First-principles data

* lone Zn adatom on a coherently strained 2 ML Zn overlayer on Cu(111): transition-state theory on RPBE with r²SCAN+rVV10's prefactor (remark: not checked against measurements; the added element's arrangement is assumed; only a scale, as the barrier is under 3 kT) single-path hopping rate in the most favorable direction at 25 °C 2e+11 s⁻¹, single-path hopping rate in the most favorable direction at 100 °C 2.5e+11 s⁻¹, single-path hopping rate in the most favorable direction at 250 °C 3.3e+11 s⁻¹, single-path hopping rate in the most favorable direction at 400 °C 3.9e+11 s⁻¹
* isolated Mo adatom on Ru(0001) whose top layer contains Au at a fraction of 1/4: transition-state theory on RPBE with r²SCAN+rVV10's prefactor (remark: not checked against measurements; the added element's arrangement is assumed) single-path hopping rate in the most favorable direction at 25 °C 4.3e-18 s⁻¹, single-path hopping rate in the most favorable direction at 100 °C 4.8e-12 s⁻¹, single-path hopping rate in the most favorable direction at 250 °C 3.7e-05 s⁻¹, single-path hopping rate in the most favorable direction at 400 °C 0.25 s⁻¹
* isolated Ru adatom on Co(0001) whose top layer contains Al at a fraction of 1/4: transition-state theory on RPBE (remark: not checked against measurements; the added element's arrangement is assumed) single-path hopping rate in the most favorable direction at 25 °C 310 s⁻¹, single-path hopping rate in the most favorable direction at 100 °C 28000 s⁻¹, single-path hopping rate in the most favorable direction at 250 °C 4.8e+06 s⁻¹, single-path hopping rate in the most favorable direction at 400 °C 8.3e+07 s⁻¹
* isolated Cu adatom on Mo(110) whose top layer contains Ru at a fraction of 1/4: transition-state theory on PBEsol with r²SCAN+rVV10's prefactor (remark: not checked against measurements; the added element's arrangement is assumed) single-path hopping rate in the most favorable direction at 25 °C 430000 s⁻¹, single-path hopping rate in the most favorable direction at 100 °C 9.1e+06 s⁻¹, single-path hopping rate in the most favorable direction at 250 °C 3e+08 s⁻¹, single-path hopping rate in the most favorable direction at 400 °C 2.1e+09 s⁻¹
* isolated N adatom on W(110): transition-state theory on PBEsol with r²SCAN+rVV10's prefactor (remark: the same calculation in r2SCAN+rVV10 missed its lab check on barriers) single-path hopping rate in the most favorable direction at 25 °C 1.8 s⁻¹, single-path hopping rate in the most favorable direction at 100 °C 490 s⁻¹, single-path hopping rate in the most favorable direction at 250 °C 300000 s⁻¹, single-path hopping rate in the most favorable direction at 400 °C 1e+07 s⁻¹
* a single Ir adatom on Ir(111) with Ru in a quarter of its top layer: transition-state theory on PBEsol with r²SCAN+rVV10's prefactor (remark: not checked against measurements; the added element's arrangement is assumed) single-path hopping rate in the most favorable direction at 25 °C 19000 s⁻¹, single-path hopping rate in the most favorable direction at 100 °C 810000 s⁻¹, single-path hopping rate in the most favorable direction at 250 °C 5.7e+07 s⁻¹, single-path hopping rate in the most favorable direction at 400 °C 6.1e+08 s⁻¹